DFT results

hydroxylated monoclinic ZrO2(-111), with 4.5 bridging OH per nm², surface Zr atom (bonded to 6 O, and to O of the adsorbate; 1.3 Å below the adsorbate-free surface's top heavy atom) beside the adsorbed product of the step O-Zr(C5H5)(NMe2)2* + H2O → O-Zr(C5H5)(NMe2)(OH)* + HNMe2 (earlier: ZrCp(NMe2)3 binds at O-H and loses NMe2 as HNMe2), coverage 0.75 per nm²
functional: r²SCAN ΔSCF on r²SCAN+rVV10 geometries
remark: its lab check passed, but had no case like this; the product may have lower forms; less sure for a transition metal in a compound
core-level Zr 3d5/2 binding-energy shift (relative to the substrate's own line): 0.28 eV
initial-state part of the Zr 3d5/2 shift (relative to the substrate's own line): 0.18 eV
final-state (screening) part of the Zr 3d5/2 shift (relative to the substrate's own line): 0.10 eV